[r²SCAN+rVV10] aminated monoclinic HfO₂(001) with 3.8 bridging NH₂ and 3.8 bridging OH per square nanometre, band of the antisymmetric N-H stretch of weakly hydrogen-bonded NH2 bonded to two Hf (2 modes per cell) at the reacting site after the step N-H* + HfCl4 → N-HfCl3* + HCl, 1.1 nm² cell (remark: such values missed their lab check in r2SCAN+rVV10; the product may have lower forms): harmonic frequency ω of the band's lowest-frequency mode = 3519 1/cm, highest harmonic frequency in the band = 3528 1/cm
[r²SCAN+rVV10] hydroxylated (0001) surface of α-Al₂O₃ at a bridging OH coverage of 15.3 nm⁻², band of the antisymmetric C-H stretch of CH3 bonded to C (4 modes per cell) at the reacting site after the step Ru(dmbd)(CO)3 → Ru(dmbd)(CO)2* + CO (dmbd = 2,3-dimethylbutadiene), 1.4 nm² cell (remark: such values missed their lab check in r2SCAN+rVV10; the product may have lower forms): harmonic frequency ω of the band's lowest-frequency mode = 3085 1/cm, highest harmonic frequency in the band = 3123 1/cm
[r²SCAN+rVV10] AlN(101̄0) passivated with one NH₂ group on every outermost Al and one H atom on every outermost N, band of the antisymmetric N-H stretch of NH2 bonded to Hf (2 modes per cell) at the reacting site before the step N-H* + N-Hf(NH2)3* → (N)2Hf(NH2)2* + NH3 (earlier: HfCl4 binds at N-H and loses Cl as HCl, then NH3 replaces the grafted group's Cl with NH2, releasing HCl (three times)), 0.9 nm² cell: harmonic frequency ω of the band's lowest-frequency mode = 3567 1/cm, highest harmonic frequency in the band = 3577 1/cm
[r²SCAN+rVV10] Ru(0001) with 0.25 ML of O in hcp hollows, (2×2), band of the antisymmetric deformation of CH3 bonded to Ru (2 modes per cell) at the reacting site after the step Pt(MeCp)Me3 → Pt(MeCp)Me2* + Me*, 1.0 nm² cell (remark: such values missed their lab check in r2SCAN+rVV10; the product may have lower forms): harmonic frequency ω of the band's lowest-frequency mode = 1416 1/cm, highest harmonic frequency in the band = 1422 1/cm
[r²SCAN+rVV10] pristine Cu(111), band of the skeletal bend at C bonded to Mo and O (mixed with the skeletal bend at Mo bonded to five C and four Cu; the 3rd highest in wavenumber of 3 such; 3 modes per cell) at the reacting site after the step Mo(CO)6 → Mo(CO)5* + CO*, 0.9 nm² cell (remark: such values missed their lab check in r2SCAN+rVV10; the product may have lower forms): harmonic frequency ω of the band's lowest-frequency mode = 342 1/cm, highest harmonic frequency in the band = 369 1/cm
[r²SCAN+rVV10] amorphous InGaZnO₄ with 6.9 OH/nm², band of the antisymmetric C-H stretch of CH3 bonded to N (the lower in wavenumber of 2 such; 2 modes per cell) at the reacting site before the step O-H* + O-SiMe2(NMe2)* → (O)2SiMe2* + HNMe2 (earlier: SiMe2(NMe2)2 binds at O-H and loses NMe2 as HNMe2), 1.2 nm² cell (remark: such values missed their lab check in r2SCAN+rVV10; one small patch, and a learned potential made the glass): harmonic frequency ω of the band's lowest-frequency mode = 3023 1/cm, highest harmonic frequency in the band = 3031 1/cm
[r²SCAN+rVV10] Si(100)-(2×1), with one H on each dimer atom, band of the rock of CH3 bonded to C (the 2nd highest in wavenumber of 5 such; 4 modes per cell) at the reacting site after the step Si-H* + Mo(NtBu)2(NMe2)2 → Si-Mo(NtBu)2(NMe2)* + HNMe2, 1.2 nm² cell (remark: the product may have lower forms): harmonic frequency ω of the band's lowest-frequency mode = 1036 1/cm, highest harmonic frequency in the band = 1042 1/cm
[r²SCAN+rVV10] β-phase Si₃N₄ (0001) surface with areal densities of 6.0 NH₂/nm² and 6.0 NH/nm², band of the C-H stretch of CH3 bonded to N (mixed with the antisymmetric C-H stretch of CH3 bonded to N; the higher in wavenumber of 2 such; 2 modes per cell) at the reacting site before the step N-Hf(NH2)(NMe2)2* + NH3 → N-Hf(NH2)2(NMe2)* + HNMe2 (earlier: Hf(NMe2)4 binds at N-H and loses NMe2 as HNMe2, then NH3 replaces the grafted group's NMe2 with NH2, releasing HNMe2), 1.5 nm² cell (remark: such values missed their lab check in r2SCAN+rVV10): harmonic frequency ω of the band's lowest-frequency mode = 3065 1/cm, highest harmonic frequency in the band = 3081 1/cm, harmonic wavenumber for polarization perpendicular to the surface = 3081 1/cm, harmonic IR band position for light polarized parallel to the surface = 3067 1/cm
[r²SCAN+rVV10] La₂O₃(0001) (hexagonal, hydroxylated, 10.0 OH/nm²), band of the bend of OH bonded to three La (the 3rd highest in wavenumber of 3 such; 2 modes per cell) at the reacting site after the step O-HfCl3* + H2O → O-HfCl2(OH)* + HCl (earlier: HfCl4 binds at O-H and loses Cl as HCl), 1.2 nm² cell (remark: such values missed their lab check in r2SCAN+rVV10; one of several forms of this termination; the product may have lower forms; less sure, as it couples to atoms that were held): harmonic frequency ω of the band's lowest-frequency mode = 574 1/cm, highest harmonic frequency in the band = 596 1/cm, harmonic wavenumber for polarization perpendicular to the surface = 595 1/cm, harmonic IR band position for light polarized parallel to the surface = 581 1/cm
[r²SCAN+rVV10] α-cristobalite SiO2(101) with 4.9 single silanols per nm², band of the rock of CH3 bonded to C (mixed with the C-C stretch of CH3 bonded to C; the 3rd highest in wavenumber of 5 such; 6 modes per cell) at the reacting site after the step O-H* + Hf(OiPr)4 → O-Hf(OiPr)3* + iPrOH, 1.6 nm² cell (remark: such values missed their lab check in r2SCAN+rVV10; the product may have lower forms): harmonic frequency ω of the band's lowest-frequency mode = 920 1/cm, highest harmonic frequency in the band = 937 1/cm
[r²SCAN+rVV10] Ir(111) with fcc-site O at one-quarter-monolayer coverage in a (2×2) arrangement, band of the skeletal bend at CH bonded to two C and Ru (mixed with the antisymmetric Ru-C stretch of CH bonded to two C and Ru; the 3rd highest in wavenumber of 3 such; 2 modes per cell) at the reacting site after the step Ru(EtCp)2 → C14H17Ru* + H* (Ru(EtCp)2 dissociates at a C-H bond of an ethyl's CH3), 1.0 nm² cell (remark: such values missed their lab check in r2SCAN+rVV10; the product may have lower forms): harmonic frequency ω of the band's lowest-frequency mode = 587 1/cm, highest harmonic frequency in the band = 606 1/cm
[r²SCAN+rVV10] Ge(110) covered with hydrogen except at the reacting site, band of the bend of GeH bonded to three Ge (2 modes per cell) beside the reacting site before the step AsH3(g) → AsH2* + H* (at two bonded surface atoms (bare Ge and bare Ge)), 1.4 nm² cell: harmonic frequency ω of the band's lowest-frequency mode = 566 1/cm, highest harmonic frequency in the band = 580 1/cm
[r²SCAN+rVV10] clean GaAs(110), band of the rock of CH3 bonded to Si (mixed with the antisymmetric Si-C stretch of CH3 bonded to Si; the 2nd highest in wavenumber of 3 such; 2 modes per cell) at the reacting site after the step SiMe3(NMe2) → SiMe3* + NMe2*, 1.4 nm² cell (remark: the product may have lower forms): harmonic frequency ω of the band's lowest-frequency mode = 750 1/cm, highest harmonic frequency in the band = 756 1/cm
[r²SCAN+rVV10] Si0.5Ge0.5(100), with OH on each dimer's Si and H on its Ge, on alternate sides of the row, band of the symmetric C-H stretch of CH3 bonded to N (6 modes per cell) at the reacting site after the step O-H* + Hf(NMe2)4 → O-Hf(NMe2)3* + HNMe2, 1.2 nm² cell (remark: one random arrangement of the alloy; the product may have lower forms): harmonic frequency ω of the band's lowest-frequency mode = 2902 1/cm, highest harmonic frequency in the band = 2938 1/cm
[r²SCAN+rVV10] pristine Rh(111), band of the antisymmetric deformation of CH3 bonded to N (the higher in wavenumber of 2 such; 2 modes per cell) at the reacting site after the step SiMe3(NMe2) → SiMe3* + NMe2*, 1.0 nm² cell (remark: such values missed their lab check in r2SCAN+rVV10; the product may have lower forms): harmonic frequency ω of the band's lowest-frequency mode = 1456 1/cm, highest harmonic frequency in the band = 1473 1/cm